DFT results

Formula	Space group	System	Functional	Remark	Top optical phonon [cm⁻¹]
Y3Co2Ga	P4/mmm	under biaxial strain of -2.25% in the (001) plane	PBEsol	without LO-TO splitting	200